Computed values

When hafnium on the zinc site (Hf$_\text{Zn}$) in zinc-blende ZnS is calculated with DD-RSH-CAM, the distance from the Hf atom to its nearest neighbour, S (charge +2) is 2.39 Å, the displacement of the Hf atom from the lattice site (charge +2) is 0.06 Å, the distance from the Hf atom to its nearest neighbour, S (charge +1) is 2.44 Å, the displacement of the Hf atom from the lattice site (charge +1) is 0.03 Å, the distance from the Hf atom to its nearest neighbour, S (charge 0) is 2.45 Å and the displacement of the Hf atom from the lattice site (charge 0) is 0.03 Å.